* 1T-platinum diselenide [P-3m1], nanosheet, thickness 1 layer: r2SCAN electron affinity 4.40 eV
* GeSiCSn [R3m]: PBE+D3 N(E) within ~0.2 eV of E_F 0.046 states/eV per atom
* YCuAs2 [P4/nmm], Sn-for-As substitution (4-fold site), sublattice concentration 1/16: optB88-vdW N(E) within ~0.4 eV of E_F 0.282 states/eV per atom
* bcc Fe [Im-3m], Nb substituting for Fe, 1 in 32: MACE-MPA-0 (machine-learned potential) substitution energy E_sub -0.07 eV